Compound	Symmetry	Functional	Remark	Energy of mixing from Li2TaNbO6 and Na2TaNbO6 in the R3 structure [meV/atom]
NaLiTaNbO<sub>6</sub>	R3, no. 146	LDA	doubtful: it includes the strain energy of another functional's geometry	17.17